SrBi$_{2}$O$_{4}$ [C2/m], substitutional chlorine on the oxygen site, Wyckoff site 4i, x = 0.21, y = 0, z = 0.85 by r2SCAN+rVV10 with HSE06 band edges (remark: further charges may be stable) -> (+/−) CTL above the VBM 3.07 eV, (+/−) CTL below the CBM 0.66 eV
zinc blende MgSe, substitutional nitrogen on the selenium site by DFT-HSE06 (remark: further charges may be stable) -> (3+/2+) CTL above the VBM 0.01 eV, (3+/2+) CTL below the CBM 3.66 eV, (2+/+) CTL above the VBM 0.11 eV, (2+/+) CTL below the CBM 3.56 eV, (+/0) CTL above the VBM 0.51 eV, (+/0) CTL below the CBM 3.16 eV